| Crystal | Case | Functional | Remark | Arrhenius desorption energy E_des of the gaseous product, T = 250 °C [eV] | 250 °C desorption rate constant of the gaseous product, as log10(k/s⁻¹) |
|---|---|---|---|---|---|
| bare TiN(100) | reaction C8H18O3P* + H2 → OctPO3H2 + H* at a full inhibitor layer of octylphosphonic acid (bound by OctPO3H2 → PC8H18O3* + ½ H2; 5.0 per nm²), 1.78 nm² cell, gas at 10 Pa | transition-state theory on rev-vdW-DF2//r2SCAN+rVV10 | r2SCAN+rVV10 missed its lab check on layers' densities and losses | 2.84 | -3.7 |